1. tetragonal Ni8Bi8SI (P4, no. 75), r2SCAN-relaxed structure: LAK specific Sharvin conductance, (001) plane 0.435 ×10¹⁵ S/m², specific Sharvin conductance, (100) plane 0.135 ×10¹⁵ S/m², specific Sharvin conductance, (110) plane 0.144 ×10¹⁵ S/m², specific Sharvin conductance, (101) plane 0.405 ×10¹⁵ S/m², specific Sharvin conductance, (111) plane 0.381 ×10¹⁵ S/m²
2. underdense amorphous InGaZnO4 of density 5.24 g/cm³, O atom (bonded to 1 In, 1 Ga and 1 Zn; 3.90 Å from the defect) at an O vacancy holding one H (charge +1; as H on metal; the missing O was bonded to 2 In and 2 Zn; nearest metals Zn at 1.7 Å, In at 2.3 Å, Zn at 2.4 Å, In at 2.8 Å and Zn at 4.3 Å): HSE06 on r²SCAN geometries (remark: such values missed their lab check; a learned potential made the glass; includes a lasting rearrangement of the glass; the sign means little, as η is near 1) ¹⁷O C_Q 5.38 MHz
3. gas-phase ion-pair formation e⁻ + CH2NMe2 → NMe2⁺ + CH2⁻ + e⁻, parent molecule: dimethylaminomethyl radical: ωB97M-V//ωB97X-D3(BJ) (remark: not checked against measurements; a ground state's spin is unsure; the ion is taken intact, though it has a lower isomer) Eth (thermochemical, 0 K) 12.30 eV
4. clean W(110) surface, reaction C2H3O2* + H2O → AcOH + OH* at a full inhibitor layer of acetic acid (bound by AcOH → C2H3O2* + ½ H2; 7.4 per nm²), lateral cell area: 1.48 nm²: RPBE//r²SCAN+rVV10 (remark: r2SCAN+rVV10 missed its lab check on layers' densities and losses) reaction energy with the products still adsorbed, referenced to the separated reactants 1.78 eV, reaction energy to the fully separated products, referenced to the separated reactants -0.03 eV, ΔE_rxn (separated reactants → separated products, surface annealed) -0.59 eV, desorption energy of the gaseous by-product -1.81 eV
5. reaction Al(iPr-amd)I2* → Al(iPr-amd)I* + I* on Al/Co-terminated CoAl(110), iPr-amd: N,N'-diisopropylacetamidinate: harmonic transition-state theory on r²SCAN+rVV10//rev-vdW-DF2 (remark: the same calculation in rev-vdW-DF2 missed its lab check on barriers; the program warned about an electronic state; the slab's lower magnetic state isn't used) base-10 logarithm of the reactive sticking coefficient at 300 °C 0.0
6. O-transfer step from adsorbed CO2 to the Pt(111) surface, CO2* → CO* + O*: rev-vdW-DF2 dTS(O-C), breaking bond 1.96 Å, abs(ν_imag) at the TS, rigid slab 282 cm⁻¹, net Bader charge of the adsorbate at the transition state -0.61 e, zero-point energy correction to the forward activation energy -0.06 eV
7. cubic cobalt mononitride (F-43m, no. 216): rev-vdW-DF2 (remark: not checked against measurements; has imaginary modes) ΔHf(298 K) from Co(s) and N2(g, 1 bar), harmonic approximation -0.004 eV/atom
8. SiHCH3 on the Si-terminated (10-12) surface of TaSi2: rev-vdW-DF2 (remark: the surface itself rearranges) sum of net atomic Bader charges over the adsorbate -0.24 e, ΔΦ_ads at an area of 1.53 nm² per adsorbate -0.28 eV, ω_max of the adsorbate (harmonic) 3033 cm⁻¹
9. monoclinic (P21/c) Hf0.5Zr0.5O2 with V on 12.5% of cation sites and N on 6.25% of anion sites, zero pressure, one Hf14Zr14V4O60N4 SQS: r²SCAN+rVV10 density ρ 7.513 g/cm³, effective phonon frequency of the polar modes 344 cm⁻¹
10. pristine TiN(100), reaction Mo(MeCp)(CO)2(NO) → Mo(MeCp)(CO)(NO)* + CO* (Mo(MeCp)(CO)2(NO) = dicarbonyl(methylcyclopentadienyl)(nitrosyl)molybdenum), lateral cell area: 1.16 nm²: RPBE//r²SCAN+rVV10 (remark: not checked against measurements) reaction energy with the products still adsorbed, referenced to the separated reactants 0.41 eV
11. gas-phase dissociation TaCl5(NCMe)⁺ → TaCl4(NCMe) + Cl⁺, NCMe: acetonitrile: ωB97M-V//ωB97X-D3(BJ) (remark: not checked against measurements) ΔE_diss(0 K) 7.08 eV
12. monoclinic hafnia (P21/c, no. 14), Bi substitutional on Hf (Bi_Hf), net magnetization 1 μB (q = 0), 0 μB (q = -1): r2SCAN (remark: one charge is never the lowest (negative U); this method missed its lab check) (1-/0) acceptor level above the valence band 1.32 eV, (1-/0) acceptor level below the conduction band 3.27 eV
13. wurtzite aluminum nitride (P63mc, no. 186), C substitutional on Al (C_Al), charge 0, spin 1/2, about Cs symmetry, nucleus: Al with 4 N at 1.87 to 2.00 Å, 3.08 Å from the atom with the most spin, mean of 2 alike: PBEsol on HSE06 geometries integrated spin magnetization in the atom's Voronoi volume 0.016 electrons
14. 5-layer stack of BN in Ab Bc Ca Ac Cb stacking, stacking order: bottom → top, anions: uppercase: LDA (remark: not checked against measurements; the LDA lacks long-range dispersion) binding energy per interface between layers 10.22 meV Å⁻²
15. first transition state in the aqueous cleavage of the Ti-N bond of Ti(OH)3-NHTi(OH)3 (a cluster model of the oxidised surface of a nitride of Ti) by acetic acid, 3 further explicit waters, etchant at 1 mol/L, a path on which the metal first binds the new group; at this point: Ti-O forms: ωB97M-V/SMD//B3LYP-D4 Ti-N WBO (bond to leaving group) 0.50, IAO partial charge of the central Ti 1.43 e, IAO partial charge of the leaving nitrogen atom -0.95 e, Wiberg index of the developing Ti···O bond 0.05
16. the reaction MoH(Cp)* → MoH* + (Cp)* on Mo(110): rev-vdW-DF2 (remark: this method puts whole depositions too far uphill) reaction energy for separately adsorbed reactants and products 0.19 eV
17. reaction Ti(N(CH3)2)2Cl2* + Al* → Ti(N(CH3)2)2Cl* + AlCl* on Al-terminated Al3Ti(110): harmonic transition-state theory on optB88-vdW//rev-vdW-DF2 (remark: the same calculation in rev-vdW-DF2 missed its lab check on barriers; a lower path, on which other bonds change too, may exist) log10 of the forward rate constant in site⁻¹ s⁻¹ at 200 °C and unit coverages 2.9, log10 of the forward rate constant in site⁻¹ s⁻¹ at 300 °C and unit coverages 4.7, log10 of the forward rate constant in site⁻¹ s⁻¹ at 400 °C and unit coverages 6.0, 300 °C reverse rate constant per site at unit coverages, log10(k/s⁻¹) 1.4
18. Si36O75H6 model of amorphous SiO2 with a 1:6 OH-to-Si ratio, reaction Si-O + NH3 → Si-NH2 + H-O of one molecule with one Si-O bond, attack at the Si of one SiO4 unit, 1.61 Å bond taken as typical, leaving O shared by 2 Si with a bridging angle of 156°: r²SCAN on r²SCAN+rVV10 geometries (remark: not checked against measurements; the glass is a bond-switching model) insertion energy of the intact molecule from the gas phase to a site beside the bond in the empty glass -0.11 eV
19. the gas-phase dissociative electron attachment e⁻ + Co(SiCl3)(CO)3 → Co(CO)3⁻ + SiCl3: PBE0-D3(BJ)//ωB97X-D3(BJ) (remark: not checked against measurements; the double hybrid and the other functionals disagree) Eth (thermochemical, 0 K) 0.60 eV
20. SiCl2SiCl3 on the Si-terminated (111) surface of NiSi2: optB88-vdW//rev-vdW-DF2 (remark: the same calculation in rev-vdW-DF2 missed its lab check) ΔEf (vs. HCl(g), SiH4(g), H2(g)) -5.27 eV
21. cubic rhodium metal (Fm-3m, no. 225), dissolved Ni: RPBE on r²SCAN geometries (remark: the same calculation in r2SCAN missed its lab check on differences between solutes) activation energy for vacancy-mediated diffusion at equilibrium, referenced to the most stable site 3.21 eV
22. (Sc, Ta) co-doped monoclinic Hf0.5Zr0.5O2 (P21/c) with 12.5% Sc and 12.5% Ta on the cation sites, zero pressure, one Hf12Zr12Sc4Ta4O64 SQS: r²SCAN+rVV10 (remark: not checked against measurements) theoretical band gap Eg (counting any defect levels) 3.9 eV
23. single Ne atom on freestanding graphene with one N-substituted nanopore (six-carbon ring removed, all 6 rim C atoms replaced): HSE06-D3(BJ) on r²SCAN+rVV10 geometries (remark: r2SCAN+rVV10 missed its lab check on the few such cases measured; partly strain, at r2SCAN+rVV10's lattice constant) transition-state energy ETS for crossing the membrane, relative to the free gas 0.116 eV, permeation barrier from the physisorbed state 0.164 eV
24. amorphous In-Ga-Zn oxide (In:Ga:Zn = 1:4:1), O atom (bonded to 1 In and 3 Ga at 1.87 to 2.62 Å), defect-free, quenched sample 2: HSE06 on r²SCAN geometries (remark: such values missed their lab check; a learned potential made the glass) ¹⁷O C_Q 4.40 MHz
25. gas-phase reaction Cu(acac)2 + H2 → CuH(acac) + Hacac, acac: acetylacetonato: transition-state theory on PBE0-D3(BJ) (remark: not checked against measurements; the saddle lies below the separated products; oxidative addition wasn't searched) log10 k_eff (s⁻¹) per molecule at 100 Pa co-reactant pressure and 200 °C -8.0, log10 k_eff (s⁻¹) per molecule at 100 Pa co-reactant pressure and 300 °C -5.8, log10 k_eff (s⁻¹) per molecule at 100 Pa co-reactant pressure and 400 °C -4.3
26. aqueous [Zr(C2H4NO2)(OH)3(H2O)] complex, distorted octahedral, singlet, ligand bound by 1 O on N and 1 carbonyl O, protonated at amide N; ligand, in any protonation state: acetohydroxamate: ωB97M-V/SMD//B3LYP-D4 with no outer waters IAO net charge q(Zr) 1.70 e, intrinsic atomic orbital charge on the acetohydroxamate ligand -0.41 e, ⟨q_IAO⟩ of the OH ligands -0.48 e, q_IAO(H2O ligand) 0.15 e, q_IAO(most positive H) 0.432 e
27. cyclo[C(CH2CH3)(SiH)CHCHCHCH]* decomposition to adsorbed ethylcyclopentadienyl and SiH* over Si-terminated CoSi2(111): r²SCAN+rVV10//rev-vdW-DF2 (remark: the same calculation in rev-vdW-DF2 missed its lab check; the barrier may be too low, as DFT didn't follow the whole path) forward activation barrier from the adsorbed reactant 0.69 eV
28. wurtzite indium(III) nitride (P63mc, no. 186), Ru interstitial defect (Ru_i): DD-RSH-CAM + a hydrogenic model with r²SCAN's band mass (remark: an unsure finite-size correction; a lower state may be missing; less sure for a partly filled d or f shell; this method missed its lab check) (1+/2+) double donor level above the valence band 0.66 eV, (1+/2+) double donor level below the conduction band 0.02 eV, (0/1+) donor level above the valence band 0.68 eV, (0/1+) donor level below the conduction band 0.00 eV
29. cyclo[C(CCH2)CHCH(O)CHCH] surface species on ruthenium (10-11): RPBE//rev-vdW-DF2 (remark: the same calculation in rev-vdW-DF2 missed its lab check) ΔEf (vs. CH4(g), H2O(g), H2(g)) 8.81 eV
30. pair of neutral H and Cr atoms in vacuum, lowest state found, head-on (180° c.m. scattering), c.m. energies: scalar-relativistic MP2 (remark: not checked against measurements) closest-approach distance at 1 eV 1.134 Å, closest-approach distance at 3 eV 1.035 Å, closest-approach distance at 10 eV 0.847 Å, closest-approach distance at 30 eV 0.638 Å, closest-approach distance at 100 eV 0.4342 Å, closest-approach distance at 300 eV 0.2819 Å
31. (101)-oriented α-cristobalite SiO2 with a single-silanol surface concentration of 4.9 × 10¹⁴ cm⁻², Co atom (in a molecule with no bond to the surface; bonded to 7 C) of intact adsorbed CoCp(CO)2, adsorbate coverage of 0.61 per nm²: r²SCAN on r²SCAN+rVV10 geometries net Bader charge of the cobalt atom in the ground state 0.55 e, Bader charge on Co in the core-hole state, including the charge of the hole 0.46 e, change in adsorbate Bader electron population from the ground state to the core-hole state (overestimates electron transfer) 0.07
32. orthorhombic MoRhP (Pnma, no. 62), after r2SCAN structural relaxation, unit cell with b < a < c: r2SCAN specific Sharvin conductance, (111) plane 0.313 ×10¹⁵ S/m²